Calculated properties

compound & space group & system & theory & remark & calculated E_g [eV] & experiment \\
\hline
LuScTa2O8 & No. 3 & - & r²SCANh & - & 5.5 & - \\
C3H5AuClN & P21/m & at 2 GPa & HSE06+D3 & - & 4.4 & - \\
CsNaTlPO4 & No. 82 & - & DSH & - & 6.5 & - \\
Sc5BiSe4 & Immm & +0.5% biaxial strain in the (001) plane & optB88-vdW & - & 0.0 & - \\
RbMgP & No. 129 & - & DD-r²SCANH & - & 2.8 & - \\
K3MnCl5 & I4/mcm & spins ferromagnetic & HISS & - & 6.1 & - \\
Cd5OTe4 & No. 119 & uniaxial strain ε = -2.4% along [001] & HSE & - & 1.3 & - \\
stibnite Sb2S3 & Pnma & -0.75% biaxial strain in the (100) plane & HSE06+D3(BJ) & - & 1.8 & unstrained Sb2S3 (orthorhombic, Pnma): band gap = 1.7 eV (300 K) \\
VCrP & No. 189 & - & HSE & - & 0.0 & - \\
Fe3Ge & No. 221 & - & TPSS & - & 0.0 & - \\
β-O & R-3m & - & SCAN0 & doubtful: the cells may be in different spin or electronic states, so their differences needn't come from the stated change & 6.2 & - \\
In5Ga2SbN8 & No. 156 & lattice parameters set to In5Ga2AlN8 values & DFT-LDA & - & 0.0 & - \\
SbSc3S4Te2 & Cm & - & HSE & - & 2.7 & - \\
CrB-type scandium monosilicide & - & +1% biaxial strain parallel to (100) & HSE & - & 0.0 & unstrained ScSi (Cmcm): band gap = 0 eV (metallic, no gap) \\
H4GeNI3 & R3 & - & r²SCAN+D3(BJ) & doubtful: it relaxed to a cell whose proportions differ from the given one's by over 8% & 1.1 & - \\
InGaAlN3 & No. 25 & Pmm2-type order, 60% pairs of dissimilar atoms & evGW@r²SCAN & - & 2.4 & - \\
RbKTiCl6 & No. 82 & - & RS-DDH+SOC & - & 4.7 & - \\
V5Mo3 & No. 123 & +2.4% strain along the [001] axis, no transverse cell relaxation & optB86b-vdW & - & 0.0 & - \\
MgPb3S3Se & No. 160 & +1.5% biaxial strain parallel to (0001) & HSE & - & 1.0 & - \\
AlB3N2As2 & No. 187 & - & DFT-LDA & - & 0.0 & - \\
Cu2SrCaMg2Si2N6 & No. 5 & - & r²SCAN & - & 1.9 & - \\
W2SnSe4Te2 & No. 156 & - & HSE & - & 0.0 & - \\
Si8Ge3C3Sn2 & No. 6 & external pressure of 1.5 GPa & GGA-PBEsol & - & 0.0 & - \\
CsK2TlCl4 & P2/m & +0.5% biaxial strain in the (010) plane & PBEsol0 & - & 5.6 & - \\
zinc(II) sulfide & No. 186 & uniaxial strain ε = -1.2% along [11-20] & HSE & - & 3.4 & unstrained ZnS (β, F-43m): band gap = 3.66 eV \\
GeAt2 & No. 186 & lattice parameters set to SnAt2 values & RS-DDH & - & 1.9 & - \\
C10H10AuN2S8 & No. 2 & - & r²SCAN & - & 0.3 & - \\
Al3In2P2Sb3 & No. 8 & - & r²SCAN & - & 1.2 & - \\
Na3Ba3As2Bi & No. 189 & - & GW (G₀W₀@HSE06) & - & 1.7 & - \\
UPdSn & P63/mmc & - & DFT-LDA & - & 0.0 & band gap = 0 eV (CaIn2 type, a metal, no gap) \\
LiNaBi2Te4 & No. 65 & - & HSE & - & 0.0 & - \\
Rh2O3(II)-type iron sesquioxide & - & -1.5% biaxial strain parallel to (100) & GGA-PBEsol & - & 0.0 & Fe2O3 (hematite, R-3c): band gap = 2.1 eV (n-type) \\